## H-decorated P_Si near the (001) Si–Si4O5N2 interface, 7.7 Å from interface 1 on the Si side
r2SCAN results
remark: one site in one model; its depth differs with its charge; not checked against measurements
binding energy Eb (> 0 if bound) with respect to the H interstitial 5.5 Å deep in Si, for EF at the Si VBM: -0.40 eV